Calculations on NaCl-type NdSb with r2SCAN meta-GGA yield an electron-phonon resistivity at 300 K of 27.4 uOhm cm. With r2SCAN meta-GGA, we obtain for Y8As3S4 (C2/m) an electron-phonon resistivity at 300 K of 45.2 uOhm cm. With r2SCAN meta-GGA, we obtain for LuHf5Si4 (Amm2) an electron-phonon resistivity at 300 K of 52.0 uOhm cm. With r2SCAN meta-GGA, we obtain for tetragonal neodymium zirconium hydride (NdZrH4) (No. 123) an electron-phonon resistivity at 300 K of 18.6 uOhm cm. Calculations on monoclinic neodymium rhenium germanide (NdRe2Ge2) (No. 12) with r2SCAN meta-GGA yield an electron-phonon resistivity at 300 K of 71.6 uOhm cm. Calculations on hexagonal lanthanum copper silicide (LaCuSi) (No. 194) with DFT (PBEsol) yield an electron-phonon resistivity at 300 K of 48.5 uOhm cm. With r2SCAN meta-GGA, we obtain for monoclinic zirconium nitride (Zr6N5) (No. 12) an electron-phonon resistivity at 300 K of 42.5 uOhm cm. Calculations on Ti5ON4 (I4/m) with r2SCAN meta-GGA yield an electron-phonon resistivity at 300 K of 28.6 uOhm cm. Calculations on tetragonal Ta4Nb4Ru intermetallic (No. 139) with r2SCAN meta-GGA yield an electron-phonon resistivity at 300 K of 25.3 uOhm cm. Calculations on Pm3CO2 (C2/c) with r2SCAN meta-GGA yield an electron-phonon resistivity at 300 K of 22.7 uOhm cm. Calculations on heazlewoodite (Ni3S2) with r2SCAN meta-GGA yield an electron-phonon resistivity at 300 K of 18.2 uOhm cm. Calculations on monoclinic Ti6ON5 (No. 12) with r2SCAN meta-GGA yield an electron-phonon resistivity at 300 K of 37.2 uOhm cm. With r2SCAN meta-GGA, we obtain for rhombohedral HgPb4 intermetallic (No. 166) an electron-phonon resistivity at 300 K of 38.8 uOhm cm. Calculations on orthorhombic Th4GeAs3 (No. 65) with r2SCAN meta-GGA yield an electron-phonon resistivity at 300 K of 18.6 uOhm cm. With r2SCAN meta-GGA, we obtain for trigonal Sc6Ru5Ag intermetallic (No. 164) an electron-phonon resistivity at 300 K of 8.4 uOhm cm. With r2SCAN meta-GGA, we obtain for tetragonal Ho4HfIr5 intermetallic (No. 123) an electron-phonon resistivity at 300 K of 10.0 uOhm cm. Calculations on rhombohedral scandium zirconium nitride (Sc8ZrN6) (No. 148) with r2SCAN meta-GGA yield an electron-phonon resistivity at 300 K of 24.2 uOhm cm. With r2SCAN meta-GGA, we obtain for LaIr2As2 (P4/nmm) an electron-phonon resistivity at 300 K of 53.6 uOhm cm. Calculations on hexagonal scandium copper silicide (ScCuSi) (No. 189) with r2SCAN meta-GGA yield an electron-phonon resistivity at 300 K of 29.1 uOhm cm. With r2SCAN meta-GGA, we obtain for trigonal thallium niobium selenide (TlNb6Se8) (No. 147) an electron-phonon resistivity at 300 K of 267.8 uOhm cm. Calculations on monoclinic tantalum vanadium carbide (TaV5C4) (No. 12) with r2SCAN meta-GGA yield an electron-phonon resistivity at 300 K of 53.3 uOhm cm. Calculations on rhombohedral zirconium niobium carbide (ZrNb3C4) (No. 166) with r2SCAN meta-GGA yield an electron-phonon resistivity at 300 K of 35.0 uOhm cm. With r2SCAN meta-GGA, we obtain for Sc4TaN5 (C2/m) an electron-phonon resistivity at 300 K of 19.0 uOhm cm. With r2SCAN meta-GGA, we obtain for orthorhombic Y4AsTe3 (No. 65) an electron-phonon resistivity at 300 K of 43.4 uOhm cm.